formula  symmetry  method  result
lead hexafluorozirconate (PbZrF6)  Cmme  r²SCAN  pressure coefficient of the band gap dE_g/dP 41.1 meV/GPa; calculated slope of Eg versus the natural logarithm of volume -3.00 eV; calculated aV (lowest direct gap) -3.41 eV; bulk modulus of elasticity 72.9 GPa
TiCuAuAl  F-43m  r²SCAN  interband contribution to ε2 at 0.5 eV 8.1; interband contribution to ε2 at 0.75 eV 26; interband contribution to ε2 at 1 eV 24; interband contribution to ε2 at 1.25 eV 25; interband contribution to ε2 at 1.5 eV 20; interband contribution to ε2 at 2 eV 11